{"formula": "non-crystalline TiO2 with 4.1 OH groups per square nanometre and Mo(=NtBu)2(NMe2) grafted onto O by dimethylamine elimination between Mo(=NtBu)2(NMe2)2 and a surface O-H group", "case": "reaction Mo(NtBu)2(NMe2)* + H2 → MoH(NtBu)2* + HNMe2 (with further changes of bonds), 1.46 nm² periodic slab model", "xc": "r²SCAN+rVV10", "remark": "one patch of a glass that a learned potential made; other bonds change too; the precursor's own reaction is doubtful", "bond distance of the new Mo-H bond in the final state [Å]": 1.70}
{"formula": "AlN(0001), with NH2 on three in four of the top Al atoms and NH3 on the rest, carrying the product of Mo(MeCp)(CO)2(NO) → Mo(MeCp)(CO)(NO)* + CO", "case": "reaction Mo(MeCp)(CO)(NO)* + H2 → MoH(CO)(NO)* + MeCpH, 1.00 nm² periodic slab model", "xc": "r²SCAN+rVV10", "remark": "the polar slab has an unscreened field; the reference surface relaxed to a lower form", "bond distance of the new Mo-H bond in the final state [Å]": 1.71}
{"formula": "Cu2O(100) with 5.6 bridging OH per nm² (a model of copper's native oxide), carrying the product of O-H* + MoO2(acac)2 → O-MoO2(acac)* + Hacac", "case": "reaction MoO2(acac)* + H2 → MoHO2* + Hacac, 1.43 nm² periodic slab model", "xc": "r²SCAN+rVV10", "remark": "the precursor's own reaction is doubtful", "bond distance of the new Mo-H bond in the final state [Å]": 1.73}
{"formula": "amorphous Ta2O5 with 4.7 OH per nm², carrying the product of O-H* + MoOF4 → O-MoOF3* + HF", "case": "reaction MoOF3* + H2 → MoHOF2* + HF, 1.27 nm² cell", "xc": "r²SCAN+rVV10", "remark": "one patch of a glass that a learned potential made; the precursor's own reaction is doubtful; the slab has a lower form", "bond distance of the new Mo-H bond in the final state [Å]": 1.74}